First-principles data

Crystal  Case  Functional  Remark  Result
CCCC(C)O* → CCCCC* + O* step on the (101) face of Al/Cu-terminated θ-CuAl2  -  RPBE//rev-vdW-DF2  the surface itself rearranges  activation barrier from the adsorbed reactant 0.96 eV
the reaction Ni(CO)* → Ni* + CO* on Si-terminated NiSi2(111) precovered with 15.6 Ni per nm²  1.15 nm² cell  rev-vdW-DF2  this method missed its lab check on clean surfaces' barriers  activation barrier from the adsorbed reactant 0.90 eV; reverse activation barrier from the separately adsorbed products 0.61 eV
dissociation of adsorbed cyclo[CH2CH2CH2CH2CHCH] into cyclo[CH2CH2CH2CHCHCH]* and H* on Si/Ti-terminated Ti5Si3(0001)  -  RPBE//rev-vdW-DF2  the program warned about an electronic state  activation barrier from the adsorbed reactant 0.64 eV; energy of the transition state relative to the gas-phase reactant 0.32 eV
cleavage of SiH3Cl* into SiH2Cl* + H* on a CoSi2(111) slab terminated by Si and pre-covered by 1.8 PF3 per nm²  slab cell with a surface area of 1.12 nm²  rev-vdW-DF2  this method missed its lab check on clean surfaces' barriers; the saddle is mainly another motion than the bond's breaking; DFT didn't follow the whole path  activation barrier from the adsorbed reactant 0.58 eV; reverse activation barrier from the separately adsorbed products 1.44 eV
the reaction AlH3(N(CH3)3)* → AlH2(N(CH3)3)* + H* on Al/Co-terminated CoAl(110) precovered with 6.6 Cl per nm²  0.91 nm² cell  rev-vdW-DF2  this method missed its lab check on clean surfaces' barriers; the layer rearranges into a higher form than its reference, and a lower one may exist  activation barrier from the adsorbed reactant 0.19 eV; energy of the transition state relative to the gas-phase reactant -2.57 eV; energy of the transition state less that on the clean surface, both relative to the gas 0.83 eV
Ni(CH2CHCH2)2* dissociation to Ni(CH2CHCH2)(CH2CCH2)* + H* on the (100) face of Ni-terminated δ-Ni2Si, axes chosen so that b < a < c, carrying 5.7 Cl per nm²  slab cell with a surface area of 1.05 nm²  rev-vdW-DF2  this method missed its lab check on clean surfaces' barriers; the layer rearranges into a higher form than its reference, and a lower one may exist; DFT didn't follow the whole path  activation barrier from the adsorbed reactant 1.13 eV; energy of the transition state relative to the gas-phase reactant -0.55 eV
reaction Co(iPr-dad)2* → Co(CH3CH(CH3)NCHCNCH(CH3)CH3)(iPr-dad)* + H* on Co/Si-terminated CoSi(100) precovered with 20.5 Co per nm²  1.56 nm² cell, iPr-dad: 1,4-diisopropyl-1,4-diazabutadiene  r2SCAN+rVV10//rev-vdW-DF2  the same calculation in rev-vdW-DF2 missed its lab check on clean surfaces' barriers; the energy of spin polarization is rev-vdW-DF2's; the surface itself rearranges; DFT didn't follow the whole path; the slab's lower magnetic state isn't used; may be off by tenths of an eV, from the treatment of spin  activation barrier from the adsorbed reactant 0.41 eV
SiClI3* → SiI3* + Cl* on the Si-terminated (10-11) surface of hexagonal MoSi2  -  rev-vdW-DF2  this method missed its lab check; the surface itself rearranges  activation barrier from the adsorbed reactant 0.86 eV; energy of the transition state relative to the gas-phase reactant 0.14 eV